Formula & Space group & Method & Remark & Mixing enthalpy with respect to Fmmm Cs$_2$Pt$_3$S$_4$ and Fmmm Cs$_2$Pd$_3$S$_4$ [meV per atom] \\
\hline
PtPd$_2$Cs$_2$S$_4$ & Fmmm & LDA & doubtful: it includes the strain energy of another functional's geometry & -2.579 \\